compound, space group, functional, computed fundamental gap including spin–orbit effects [eV]
monoclinic Ba₆Rh₂Au, "C2/m, monoclinic", DFT-r2SCAN, 0.00
orthorhombic SrCaMg₄Pt₂, "Amm2, orthorhombic", DFT-r2SCAN, 0.00
monoclinic Cu₆AuZn₂, "C2/m, monoclinic", DFT-r2SCAN, 0.00
rhombohedral Zr₂Ta₃Fe, "R3̄m, rhombohedral", DFT-r2SCAN, 0.00
Tl8HgS4, R-3m, DFT-HSE06, 0.00
orthorhombic HgSnSe, "Cmcm, orthorhombic", r²SCAN+rVV10, 0.00
monoclinic Y₆Si₂Te₃Se, "C2/m, monoclinic", r²SCAN+rVV10, 0.00
tetragonal SrCaSn₂As₂, "P4mm, tetragonal", DFT-HSE06, 0.00
Sr3ScSn2O9, P-3m1, DFT-r2SCAN, 0.00
tetragonal Ta₄Mo₃Mn, "P4/mmm, tetragonal", DFT-r2SCAN, 0.00
orthorhombic Sc₄TaN₅, "Immm, orthorhombic", DFT-HSE06, 0.00
monoclinic Li₃PaZr₂S₆, "C2/m, monoclinic", DFT-r2SCAN, 0.00
Pu2Ni2Sn, P4/mbm, DFT-r2SCAN, 0.00
WNiRh, Imm2, DFT-r2SCAN, 0.00
orthorhombic Ba₆Sb₃O, "Cmc2₁, orthorhombic", r²SCAN+rVV10, 0.00
triclinic CeZr₇O₁₆, "P1, triclinic", DFT-HSE06, 3.74